Computed values

Compound; Symmetry; Case; Functional; Remark; Result; measured
Te_Mo defect in a free-standing 2H-MoTe2 monolayer; -; -; r2SCAN+rVV10+SOC; such values missed their lab check; "charge-state transition level (+/2+) referenced to the VBM -0.64 eV; charge-state transition level (+/2+) under the CBM 1.68 eV; charge-state transition energy E(+2/+1) on the absolute vacuum scale -5.59 eV; charge-state transition level (2−/−) referenced to the VBM 1.49 eV; charge-state transition level (2−/−) under the CBM -0.45 eV; charge-state transition energy E(-1/-2) on the absolute vacuum scale -3.45 eV"; -
4H-SiC; P63mc; Al on Si's site next to interstitial H, in its lowest form at each charge; DFT (r2SCAN); "the pair may not be bound; not checked against measurements"; "charge-state transition level (2−/0) referenced to the VBM 2.14 eV; pressure coefficient of ε(0/-2) − E_V 0 meV/GPa; pressure coefficient of E_C − ε(0/-2) 2 meV/GPa"; -
baddeleyite-type hafnium oxide; -; complex formed by H in an interstitial position and a C-for-O substitution (H_i–C_O), on the O site with 4 Hf neighbours at a mean 2.20 Å, net spin 1 μB at charge -2 and 0 μB at charge -3; DD-r2SCAN; "one charge is never the lowest (negative U); the pair isn't bound at some charges"; "charge-state transition level (3−/2−) referenced to the VBM 3.70 eV; charge-state transition level (3−/2−) under the CBM 2.88 eV"; -
aluminum nitride; -; Hf-for-Al substitution (Hf_Al), in its lowest form at each charge; DD-r2SCAN; "the spin is unsure; not checked against measurements"; "charge-state transition level (−/0) referenced to the VBM 6.02 eV; pressure coefficient of ε(0/-1) − E_V 10 meV/GPa; pressure coefficient of E_C − ε(0/-1) 34 meV/GPa"; -
disilicon dinitride oxide; Cmc2_1, #36; B-for-Si substitution (B_Si), in its lowest form at each charge; hybrid DFT (HSE06); not checked against measurements; "charge-state transition level (−/0) referenced to the VBM 1.06 eV; pressure coefficient of ε(0/-1) − E_V 13 meV/GPa; pressure coefficient of E_C − ε(0/-1) 45 meV/GPa"; -
Mn_S defect in a free-standing 2H-WS2 monolayer; -; -; dielectric-dependent range-separated hybrid r2SCAN; such values missed their lab check; "charge-state transition level (0/+) referenced to the VBM 0.55 eV; charge-state transition level (0/+) under the CBM 2.38 eV; charge-state transition energy E(+1/0) on the absolute vacuum scale -5.88 eV; charge-state transition level (−/0) referenced to the VBM 2.51 eV; charge-state transition level (−/0) under the CBM 0.42 eV; charge-state transition energy E(0/-1) on the absolute vacuum scale -3.92 eV"; -
O_i defect in amorphous In-Zn oxide, cation ratio In:Zn = 1:1; -; at a site where it rests at charge 0 as a peroxide ion, with O bonded to Zn at 2.04 Å, In at 2.19 Å, In at 2.21 Å, and O bonded to Zn at 2.16 Å, In at 2.23 Å; hybrid DFT (HSE06); "a learned potential made the glass; not checked against measurements, and a related check on crystals missed; one site in one model"; charge-state transition level (2−/0) referenced to the VBM 1.36 eV; -
substitutional S on the W site of freestanding single-layer Janus WSSe (2H phase); -; -; dielectric-dependent range-separated hybrid r2SCAN; "an unsure charge correction; such values missed their lab check"; "charge-state transition level (2−/−) referenced to the VBM 2.87 eV; charge-state transition level (2−/−) under the CBM -0.10 eV; charge-state transition energy E(-1/-2) on the absolute vacuum scale -3.25 eV"; -
zinc-blende InP; F-43m; Ti on In's site, in its lowest form at each charge; DD-r2SCAN; -; "charge-state transition level (0/+) referenced to the VBM 0.73 eV; pressure coefficient of ε(+1/0) − E_V 5 meV/GPa; pressure coefficient of E_C − ε(+1/0) 83 meV/GPa"; InP (F-43m): defect level below the conduction band = 0.5 eV (for Ti, donor, Ti4+/Ti3+, photoconductivity under hydrostatic pressure)
zinc-blende InSb; F-43m; interstitial F; DD-RSH-CAM; "an unsure finite-size correction; a lower state may be missing; spin-orbit coupling matters here, and is left out; a charge may not be stable; this method missed its lab check"; "charge-state transition level (−/+) referenced to the VBM 0.04 eV; charge-state transition level (−/+) under the CBM 0.40 eV"; -
B-Ta2O5; C2/c; Pb on Ta's site; G₀W₀@r2SCAN + r2SCAN relaxation energies; "spin-orbit coupling matters here, and is left out; the host's gap is unsure; the carriers probably lie mostly on the host's atoms; not converged with the cell's size; not checked against measurements"; charge-state transition level (3−/−) referenced to the VBM 3.26 eV; -
alpha-gallium oxide; R-3c, #167; H in an interstitial position (H_i); HSE06 + a hydrogenic model with r2SCAN's band mass; the host's gap may be too narrow; "charge-state transition level (0/+) referenced to the VBM 4.62 eV; charge-state transition level (0/+) under the CBM 0.02 eV"; -
Al interstitial in a-Y2O3; -; mean over cells' lowest sites; HSE06 on r2SCAN geometries; "not checked against measurements; a learned potential made the glass; charge or spin leaves the guest in some cells; a charge between them is left out, as it didn't stay on the guest"; charge-state transition level (+/3+) referenced to the VBM 4.12 eV; -
m-zirconia; -; Ir-for-Zr substitution (Ir_Zr); r2SCAN with HSE06 band edges; "spin-orbit coupling matters here, and is left out; less sure for a partly filled d or f shell; the host's gap may be too narrow"; "charge-state transition level (3−/−) referenced to the VBM 4.11 eV; charge-state transition level (3−/−) under the CBM 1.10 eV"; -
C; Fd-3m; Ni on C's site, net spin 3 μB at charge -1 and 2 μB at charge -2; DD-r2SCAN; -; "charge-state transition level (2−/−) referenced to the VBM 4.85 eV; charge-state transition level (2−/−) under the CBM 0.74 eV"; -
alpha-Al2O3; R-3c; Br on O's site, net spin 0 μB at charge +1 and 1 μB at charge 0; hybrid DFT (HSE06); one charge is never the lowest (negative U); "charge-state transition level (0/+) referenced to the VBM 8.00 eV; charge-state transition level (0/+) under the CBM 0.11 eV"; -
2H-tungsten diselenide; -; Ta in an interstitial position (Ta_i); DD-RSH-CAM; "a lower state may be missing; spin-orbit coupling matters here, and is left out; a less sure level; less sure for a partly filled d or f shell; a charge may not be stable; this method missed its lab check"; "charge-state transition level (2−/0) referenced to the VBM 1.35 eV; charge-state transition level (2−/0) under the CBM 0.16 eV"; -
an extra Al atom in hydrogenated amorphous silicon carbonitride (SiCN:H) with 39% H; -; mean over cells' lowest sites; DFT (r2SCAN); "not checked against measurements; the glass is a bond-switching model; charge or spin leaves the guest in some cells"; charge-state transition level (0/+) referenced to the VBM 2.42 eV; -
O-adatom defect on free-standing monolayer GeS in the puckered phase; -; -; r2SCAN+rVV10; "one charge is never the lowest in HSE06 (negative U); an unsure charge correction; such values missed their lab check"; "charge-state transition level (2−/−) referenced to the VBM 1.68 eV; charge-state transition level (2−/−) under the CBM 0.30 eV; charge-state transition energy E(-1/-2) on the absolute vacuum scale -3.66 eV"; -
single O vacancy in a freestanding BiOCl monolayer; -; -; r2SCAN+rVV10; such values missed their lab check; "charge-state transition level (0/2+) referenced to the VBM 1.98 eV; charge-state transition level (0/2+) under the CBM 1.22 eV; charge-state transition energy E(+2/0) on the absolute vacuum scale -5.74 eV; charge-state transition level (2−/0) referenced to the VBM 3.26 eV; charge-state transition level (2−/0) under the CBM -0.06 eV; charge-state transition energy E(0/-2) on the absolute vacuum scale -4.45 eV"; -
substitutional W–S vacancy complex, with W at the Mo site, in freestanding monolayer 2H-MoS2; -; -; r2SCAN+rVV10; such values missed their lab check; "charge-state transition level (−/0) referenced to the VBM 1.58 eV; charge-state transition level (−/0) under the CBM 0.18 eV; charge-state transition energy E(0/-1) on the absolute vacuum scale -4.58 eV"; -
wurtzite GaN; P63mc; As on Ga's site, in its lowest form at each charge; DD-r2SCAN; not checked against measurements; "charge-state transition level (0/2+) referenced to the VBM 2.99 eV; pressure coefficient of ε(+2/0) − E_V 17 meV/GPa; pressure coefficient of E_C − ε(+2/0) 20 meV/GPa"; -
Zn2SnO4; P4122; Pb on Zn's site, on the 4c site with 4 O neighbours at a mean 1.99 Å; G₀W₀@r2SCAN + r2SCAN relaxation energies; "spin-orbit coupling matters here, and is left out; the host's gap may be too narrow; not converged with the cell's size; not checked against measurements"; "charge-state transition level (+/2+) referenced to the VBM 1.71 eV; charge-state transition level (0/+) referenced to the VBM 2.11 eV"; -
zinc-blende GaAs; F-43m; F on As's site; DD-RSH-CAM; spin-orbit coupling matters here, and is left out; "charge-state transition level (0/2+) referenced to the VBM 0.47 eV; charge-state transition level (0/2+) under the CBM 1.10 eV"; -
silicon; -; Ru in an interstitial position (Ru_i), in its lowest form at each charge; DD-r2SCAN; -; "charge-state transition level (−/0) referenced to the VBM 1.06 eV; pressure coefficient of ε(0/-1) − E_V -18 meV/GPa; pressure coefficient of E_C − ε(0/-1) 1 meV/GPa"; Si (Fd-3m): defect level below the conduction band = 0.14 eV (for Ru, acceptor, interstitial (uncertain))
zinc-blende SiGe; F-43m, #216; complex formed by a Si-site vacancy and a Ga-for-Si substitution (V_Si–Ga_Si), an ordered alloy, net spin 1 μB at charge -2 and 0 μB at charge -3; hybrid DFT (HSE06); "the same atoms are lower as another defect; the pair isn't bound at some charges"; "charge-state transition level (3−/2−) referenced to the VBM 1.02 eV; charge-state transition level (3−/2−) under the CBM 0.07 eV"; -
Cr interstitial inside the layer of free-standing monolayer 2H-MoSe2; -; -; dielectric-dependent range-separated hybrid r2SCAN; "the same atoms are lower as another defect; such values missed their lab check"; "charge-state transition level (+/2+) referenced to the VBM 0.18 eV; charge-state transition level (+/2+) under the CBM 2.25 eV; charge-state transition energy E(+2/+1) on the absolute vacuum scale -5.80 eV; charge-state transition level (0/+) referenced to the VBM 1.07 eV; charge-state transition level (0/+) under the CBM 1.37 eV; charge-state transition energy E(+1/0) on the absolute vacuum scale -4.92 eV"; -
IGZO (InGaZnO4); P2/m; Tc atom occupying a Ga lattice site, ordered-cation model, N↑ − N↓ equivalent to 1 μB at q = +3 and 2 μB at q = +2; DD-r2SCAN; -; "charge-state transition level (2+/3+) referenced to the VBM 0.67 eV; charge-state transition level (2+/3+) under the CBM 3.41 eV"; -
magnesium aluminate spinel; Fd-3m, #227; Ge-for-Al substitution (Ge_Al); r2SCAN with HSE06 band edges; "the host's gap may be too narrow; this method missed its lab check"; "charge-state transition level (−/+) referenced to the VBM 5.46 eV; charge-state transition level (−/+) under the CBM 1.72 eV"; -
anatase titanium dioxide; -; Ru-for-Ti substitution (Ru_Ti); DD-RSH-CAM; less sure for a partly filled d or f shell; "charge-state transition level (0/+) referenced to the VBM 2.68 eV; charge-state transition level (0/+) under the CBM 1.98 eV; charge-state transition level (−/0) referenced to the VBM 3.55 eV; charge-state transition level (−/0) under the CBM 1.11 eV; charge-state transition level (2−/−) referenced to the VBM 4.34 eV; charge-state transition level (2−/−) under the CBM 0.32 eV"; -
rhombohedral lithium niobate; R3c, #161; Sn-for-Nb substitution (Sn_Nb); hybrid DFT (HSE06); "the host's gap is unsure; not checked against measurements"; "charge-state transition level (−/3+) referenced to the VBM 1.21 eV; charge-state transition level (−/3+) under the CBM 4.02 eV"; -
rhombohedral yttrium oxyfluoride; -; Cu in an interstitial position (Cu_i); G₀W₀@r2SCAN + r2SCAN relaxation energies; "a lower state may be missing; less sure for a partly filled d or f shell; an unsure finite-size correction; the carriers may be the host's own; a charge may not be stable; the host's gap may be too narrow; not converged with the cell's size; not checked against measurements"; charge-state transition level (2+/3+) referenced to the VBM 0.77 eV; -